First-principles data

We ran HISS on tetragonal PbTiO3 (space group P4mm) and found that its calculated smallest direct gap is 4.475 eV and its direction-averaged hole mass m<sub>h</sub> (harmonic mean) is 0.544 mₑ.
We ran WC on Rb4CdZnSn2 (space group C2/m) and found that its calculated smallest direct gap is 0.430 eV.
We ran PBEsol+DMFT on silver copper oxide (Ag<sub>2</sub>Cu<sub>2</sub>O<sub>3</sub>) (space group I4<sub>1</sub>/amd) (at 6 GPa) and found that its max. long-lived d moment (PM state) is 0.815 μ_B and its max. instantaneous d moment is 0.934 μ_B.
When Ni2In-type MnFeGe (space group P6<sub>3</sub>/mmc) (+2% uniaxial strain along [1-100]) is calculated with PBEsol, the density of states within about 0.2 eV of the Fermi energy is 0.756 states/eV per atom, the DOS spin polarization near E<sub>F</sub> is 1.29 %, the largest atomic spin magnetic moment is 2.213 μ_B, the ΔE vs. the undeformed cell is 2.894 meV atom⁻¹ and the axial stress under uniaxial loading (tensile positive) is 3.725 GPa.